Simulation summary

1. niobium molybdenum nitride NbMoN2 [P-3m1], -3% uniaxial deformation along [0001]: PET-OMAD-S (machine-learned potential) energy relative to the unstrained cell 17.93 meV/atom, uniaxial stress, positive in tension -18.52 GPa